NbMoN2 (P-6m2), lattice parameters set to WMoN2 values by LAK → electronic DOS in a window of about ±0.2 eV centered on the Fermi energy 0.389 states/eV per atom
SiSe2 (P42/mnm) by LDA → electronic DOS in a window of about ±0.2 eV centered on the Fermi energy 0.235 states/eV per atom
fcc Ir by vdW-DF-cx → electronic DOS in a window of about ±0.2 eV centered on the Fermi energy 0.916 states/eV per atom, avg. Fermi velocity vF 7.905 10⁵ m/s, GH 238.1 GPa, VRH Young's modulus 591.4 GPa, single-crystal elastic constant C11 630.9 GPa, single-crystal elastic constant C12 257.7 GPa; vs measured: shear modulus = 209 GPa (fcc), Young's modulus = 524 GPa (annealed), C11 = 580 GPa (fcc, 298 K), C12 = 249 GPa (fcc)
AuIn4 (I4/mmm) by r2SCAN → electronic DOS in a window of about ±0.2 eV centered on the Fermi energy 0.368 states/eV per atom
Mo2ZrCN2 (I4/mmm) by PBEsol → electronic DOS in a window of about ±0.2 eV centered on the Fermi energy 0.551 states/eV per atom, direction-averaged ωp 5.383 eV, ab-plane unscreened plasma frequency 6.013 eV, Drude plasma energy ħω_p along the c axis 3.823 eV, directionally averaged resistivity–mean free path product 8.405 10⁻¹⁶ Ω m², bulk resistivity × MFP, basal plane 7.303 10⁻¹⁶ Ω m²
CoMnAs2 (Pmn21) by PBEsol → electronic DOS in a window of about ±0.2 eV centered on the Fermi energy 0.857 states/eV per atom, spin polarization near EF -63.04 %, maximum local spin moment 1.515 μB
CoRuAl2 (P4/mmm), uniaxial [001] strain of +3% by PBE → electronic DOS in a window of about ±0.2 eV centered on the Fermi energy 0.545 states/eV per atom, avg. Fermi velocity vF 4.015 10⁵ m/s, total energy per atom referenced to zero strain 7.998 meV per atom, σ_uniaxial (tensile > 0) 6.478 GPa
rock-salt SnAs (Fm-3m) by r2SCAN+rVV10 → electronic DOS in a window of about ±0.2 eV centered on the Fermi energy 0.305 states/eV per atom, avg. Fermi velocity vF 15.22 10⁵ m/s